Computed values

Mn at the fcc Rh Σ9 (114)[1-10] symmetric tilt GB, 1.23 nm² per solute atom / r²SCAN (remark: not checked against measurements; the host has moments that may be an artifact; the fracture surfaces are metastable) / free-surface segregation energy from a substitutional site in bulk Rh (negative if bound) (solute at its most stable site on either fracture surface): -0.46 eV